Computed values

At the LC-ωPBE-D3(BJ)/SMD//B3LYP-D4 level, the cleavage of the Ge–H bond in the germanium cluster model GeH(GeH₃)₂–H by HCl in aqueous solution (microsolvated by 3 additional H2O, c(preassociated etchant) = 1 mol/L, direct path without an adduct) (remark: this method missed its lab check; the change with temperature is unreliable; ωB97M-V's barriers for Ge and SiGe are far above those from measured etch rates) shows a log10 of the Eyring rate per bond in s⁻¹ (80 °C, 1 mol/L of preassociated etchant) of -6.1.

At the LDA on r2SCAN+rVV10 geometries level, a free-standing (101) film of 8 cation layers cut from polar orthorhombic (Pca21) ZrO2 (polar axis c, 1×2 cell, with 1 × (OH⁻ added on the positive face and H⁺ added on the negative face) per 74 Å² cell) (remark: not checked against measurements; sensitive to the arrangement of H) shows a vacuum level at the polarization's positive face minus that at its negative face of -0.79 eV.

At the CCSD(T)//ωB97X-D3(BJ) level, gaseous AlMe3(NHMe2) (name: (dimethylamine)trimethylaluminium) (remark: not checked against measurements) shows a vertical ionization energy of 9.00 eV and an adiabatic ionization energy of 7.92 eV.

According to harmonic transition-state theory on RPBE//rev-vdW-DF2, the reaction Ta((CH3)3CNH)(NH)* → Ta((CH3)3CNH)N* + H* on N-terminated ε-TaN(10-11) has a log10 of the forward rate constant in s⁻¹ (200 °C) of 8.7, a log10 of the forward rate constant in s⁻¹ (300 °C) of 9.5, a log10 of the forward rate constant in s⁻¹ (400 °C) of 10.1 and a log10 of the backward rate constant in s⁻¹ (300 °C, per site at unit coverages) of 4.9.